r²SCAN50 predicts that antimony-site copper (5-fold site) in stibnite S3Sb2 (1 in 16) (remark: doubtful: the moment doesn't fit the electron count, so bands are partly filled on this k-mesh) has a theoretical widest gap near the Fermi level of 2.272 eV, a theoretical gap between filled and empty levels of 0.000 eV, a net spin moment of the cell of 1 μB and a largest spin moment on one atom of 0.753 μB. Experimentally, undoped S3Sb2 (Pnma) has a band gap of 1.63 eV (300 K, direct).

r2SCAN predicts that O9Pb3SnZr2 (Cm) has a volume of 14.4 Å³ per atom.